Calculated properties

We ran HSE12s on Au₃InBi₂ intermetallic (space group No. 139) and found that its volume is 25.0 Å³ per atom.
We ran MACE-MPA-0 (machine-learned potential) on TaRuNiAl intermetallic (space group No. 99) (remark: doubtful: it relaxed to a cell whose proportions differ from the given one's by over 8%) and found that its volume is 14.1 Å³ per atom.
We ran DFT-PBEsol on Ba₂GaAl intermetallic (space group No. 160) (ε_biax = +4.5% in the (0001) plane, all other strains zero) and found that its density of states within about 0.2 eV of the Fermi level is 0.797 states/eV per atom, its mean Fermi velocity is 2.404 10⁵ m/s, its energy relative to the unstrained cell is 30.61 meV/atom and its mean in-plane stress, positive in tension is 2.528 GPa.
We ran hybrid DFT (HSE06) on TiGeN₂O (space group No. 9) and found that its longitudinal speed of sound in a polycrystal is 6.685 km/s, its transverse speed of sound in a polycrystal is 3.507 km/s and its elastic Debye temperature is 470.0 K.
We ran DFT-PBEsol on the sodium manganese tin bromide Na₂MnSnBr₆ (space group No. 146) and found that its largest spin moment on one atom is 4.436 μB.
We ran HISS on Cd₅SnS₄Te₂ (space group No. 156) and found that its calculated smallest direct gap is 1.176 eV and its hole mass (harmonic mean over directions) is 0.357 m_e.
We ran r²SCAN+D3(BJ)-ATM on KCdClBr₂ (space group No. 11) (in the RbCdClBr₂ lattice) and found that its lowest optical phonon at the zone centre (negative if imaginary) is 40.80 cm⁻¹, its mean electronic relative permittivity is 3.025 and its long-wavelength refractive index (mean over directions) is 1.739.
When the tantalum hafnium carbide Ta₂HfC₃ (space group No. 71) is calculated with DFT (r2SCAN), the resistivity at 300 K is 18.5 μΩ cm.
We ran DFT (r2SCAN) on Ga5P4As (space group I-4) and found that its formation energy is -0.51 eV per atom.
When the zirconium tungsten carbide Zr₂WC₂ (space group No. 160) is calculated with hybrid DFT (HSE06), the calculated band gap is 0.00 eV.
We ran DFT (r2SCAN) on GaVO4 (space group C2/m) and found that its mean distance from the Ga site to its 6 nearest neighbours is 1.973 Å.
We ran DFT (r2SCAN) on ScNbCo₄ intermetallic (space group No. 216) (ε_biax = +2% in the (110) plane, all other strains zero) and found that its mean distance to the nearest neighbour is 2.518 Å, its shortest distance from Nb to its first shell of neighbours is 2.796 Å and its longest distance from Nb to its first shell of neighbours is 2.957 Å.
When MgPt₅ intermetallic (space group No. 65) is calculated with r²SCAN+SOC, the density of states within about 0.2 eV of the Fermi level is 0.764 states/eV per atom.
When the titanium niobium carbide Ti₂NbC (space group No. 12) is calculated with MACE-MPA-0 (machine-learned potential), the volume is 14.3 Å³ per atom.
When CaRu2S5O (space group Cm) is calculated with DFT (r2SCAN), the bulk modulus is 85 GPa.
We ran rVV10 on Pt₄Te₃SSe₄ (space group No. 8) and found that its density of states within about 0.4 eV of the Fermi level is 0.344 states/eV per atom, its shear modulus (Hill average) is 28.15 GPa, its Young's modulus (Hill average) is 71.50 GPa, its highest zone-centre vibration of the computed cell is 255.9 cm⁻¹, its energy of mixing from PtSSe and PtTeSe in the P2/m structure is 11.22 meV/atom and its Poisson's ratio (Hill average) is 0.270.